formula, system, method, remark, result
amorphous SiO2 with 4.1×10¹⁴ OH/cm², "trimethylindium adsorbed on a full inhibitor layer of (dimethylamino)trimethylsilane (bound by SiMe3(NMe2) + H* → SiC3H9* + C2H7N; 2.8 per nm²), cell footprint 1.45 nm²", transition-state theory on HSE06-D3(BJ)//r2SCAN+rVV10, not checked against measurements; one patch of a glass that a learned potential made; the slab has a lower form; with estimated vibrations, activation energy for molecular desorption from the Arrhenius equation at 250 °C 0.50 eV; base-10 logarithm of the rate constant for desorption of the intact molecule in s⁻¹ at 150 °C 10.3; base-10 logarithm of the rate constant for desorption of the intact molecule in s⁻¹ at 250 °C 11.5; base-10 logarithm of the rate constant for desorption of the intact molecule in s⁻¹ at 350 °C 12.3
"NH2/NH-terminated amorphous Si3N4 (4.3 NH2/nm², 4.3 NH/nm²)", "bis(ethylcyclopentadienyl)ruthenium adsorbed on a full inhibitor layer of butanoic acid (bound by nPrCOOH + NH2* → C4H7O2* + NH3; 4.3 per nm²), less one molecule per cell,, cell footprint 1.16 nm²", transition-state theory on r2SCAN+rVV10, not checked against measurements; one patch of a glass that a learned potential made; the slab has a lower form; with estimated vibrations, activation energy for molecular desorption from the Arrhenius equation at 250 °C 0.67 eV; base-10 logarithm of the Arrhenius A factor for non-dissociative desorption in s⁻¹ at 250 °C 18.2; base-10 logarithm of the rate constant for desorption of the intact molecule in s⁻¹ at 150 °C 10.2; base-10 logarithm of the rate constant for desorption of the intact molecule in s⁻¹ at 250 °C 11.8; base-10 logarithm of the rate constant for desorption of the intact molecule in s⁻¹ at 350 °C 12.8
amorphous Al2O3 with 7.2×10¹⁴ OH/cm², "trimethylaluminium adsorbed on a full inhibitor layer of acetic acid (bound by AcOH + OH* → C2H3O2* + H2O; 5.4 per nm²), cell footprint 1.11 nm²", transition-state theory on rev-vdW-DF2//r2SCAN+rVV10, not checked against measurements; one patch of a glass that a learned potential made; the reference layer relaxed to a lower form; the slab has a lower form; with estimated vibrations, activation energy for molecular desorption from the Arrhenius equation at 250 °C 1.10 eV; base-10 logarithm of the rate constant for desorption of the intact molecule in s⁻¹ at 150 °C 5.9; base-10 logarithm of the rate constant for desorption of the intact molecule in s⁻¹ at 250 °C 8.4; base-10 logarithm of the rate constant for desorption of the intact molecule in s⁻¹ at 350 °C 10.1
Ru(0001) (clean surface), "1-hexene adsorbed, cell footprint 1.01 nm²", transition-state theory on optB88-vdW//r2SCAN+rVV10, not checked against measurements, activation energy for molecular desorption from the Arrhenius equation at 250 °C 1.71 eV; base-10 logarithm of the rate constant for desorption of the intact molecule in s⁻¹ at 150 °C -1.1; base-10 logarithm of the rate constant for desorption of the intact molecule in s⁻¹ at 250 °C 2.8; base-10 logarithm of the rate constant for desorption of the intact molecule in s⁻¹ at 350 °C 5.4; base-10 logarithm of the rate constant for desorption of the intact molecule in s⁻¹ at 450 °C 7.3
W(110) (clean surface), "(cyclopentadienyl)tris(dimethylamido)hafnium adsorbed on a full inhibitor layer of ethanol (bound by EtOH → C2H5O* + ½ H2; 6.7 per nm²), less one molecule per cell,, cell footprint 1.48 nm²", transition-state theory on optB88-vdW//r2SCAN+rVV10, not checked against measurements; its electronic state is in doubt; the reference layer relaxed to a lower form; with estimated vibrations, activation energy for molecular desorption from the Arrhenius equation at 250 °C 0.88 eV; base-10 logarithm of the rate constant for desorption of the intact molecule in s⁻¹ at 150 °C 8.6; base-10 logarithm of the rate constant for desorption of the intact molecule in s⁻¹ at 250 °C 10.6; base-10 logarithm of the rate constant for desorption of the intact molecule in s⁻¹ at 350 °C 12.0
amorphous HfO2 with 6.7×10¹⁴ OH/cm², "(cyclopentadienyl)tris(dimethylamido)hafnium adsorbed on a full inhibitor layer of trichloro(propyl)silane (bound by Si(nPr)Cl3 + H* → SiC3H7Cl2* + HCl; 2.5 per nm²), less one molecule per cell,, cell footprint 1.19 nm²", transition-state theory on HSE06-D3(BJ)//r2SCAN+rVV10, not checked against measurements; one patch of a glass that a learned potential made; with estimated vibrations, activation energy for molecular desorption from the Arrhenius equation at 250 °C 1.14 eV; base-10 logarithm of the rate constant for desorption of the intact molecule in s⁻¹ at 150 °C 5.5; base-10 logarithm of the rate constant for desorption of the intact molecule in s⁻¹ at 250 °C 8.1; base-10 logarithm of the rate constant for desorption of the intact molecule in s⁻¹ at 350 °C 9.9